Within SevenNet-0 (machine-learned potential), Ni<sub>3</sub>PO<sub>7</sub> in R3m, #160 (remark: not the ground state; doubtful: it relaxed to a cell whose proportions differ from the given one's by over 8%) is found to have a volume of 11 Å³ per atom.
SiH<sub>2</sub>Br<sub>2</sub> in C2/c, #15 was studied in r²SCAN+D3(BJ), where its theoretical smallest direct gap equals 5.373 eV.
In experiments on WO2 (P21/c), the formation enthalpy is -589.5 kJ/mol, or -2.037 eV/atom (298.15 K). Within RPA@r²SCAN, tungsten dioxide in C2/c, #15 is found to have a formation energy of -1.8 eV per atom.
Cs<sub>2</sub>HI in P4/mbm, #127 was studied in GGA-PBEsol, where its electron effective mass equals 0.60 electron masses.
Within PET-OMAD-S (machine-learned potential), AlRbPH in P6<sub>3</sub>mc, #186 is found to have a bulk modulus of 39 GPa.
Within r2SCAN meta-GGA, Y3Si7 in Cmmm (on the lattice of Y3Ge7) is found to have a mean distance to the nearest neighbour of 2.814 Å and a mean distance from the Si site to its first shell of neighbours of 2.927 Å.
Within SevenNet-l3i5 (machine-learned potential), In<sub>2</sub>BiLaO<sub>6</sub> in P-6m2, #187 is found to have a volume of 16 Å³ per atom.
Within PET-OMat-S+D3(BJ) (machine-learned potential), InSeBr in P3m1 is found to have a volume of 28 Å³ per atom.
MgCaSrPAs in Cmc2<sub>1</sub>, #36 was studied in HSE06 hybrid DFT, where its volume equals 26 Å³ per atom.
Within PET-MAD-S 1.6 (machine-learned potential), Pb<sub>2</sub>Au<sub>2</sub>ScY in P3m1, #156 is found to have an elastic constant C44 of 33.34 GPa, a Poisson's ratio (Hill average) of 0.333, a longitudinal speed of sound in a polycrystal of 3.162 km/s, a transverse speed of sound in a polycrystal of 1.583 km/s and an elastic Debye temperature of 183.8 K.
Within rigid-ion Morse (force field), ilmenite-type manganese metagermanate ((0001) in-plane biaxial strain of -1%) is found to have an energy relative to the unstrained cell of 2.863 meV/atom and a mean in-plane stress, positive in tension of -4.410 GPa.
Within HSE06 hybrid DFT, VNiAs in Pnma is found to have a volume of 13 Å³ per atom.
Within r2SCAN meta-GGA, MnNiSn in F-43m (remark: without LO-TO splitting) is found to have a highest zone-center phonon of 220 cm⁻¹.
Within GGA-PBEsol, NbBaB<sub>4</sub> in P6/mmm, #191 is found to have a bulk modulus of 172 GPa.
Within r2SCAN meta-GGA, perovskite strontium ferrate(IV) ((001) in-plane biaxial strain of +2%) is found to have a volume of 12 Å³ per atom.
FeMn<sub>5</sub>C<sub>2</sub> in Pmn2<sub>1</sub>, #31 (2 GPa) was studied in DFT-LDA, where its density of states within about 0.4 eV of the Fermi level equals 1.146 states/eV per atom.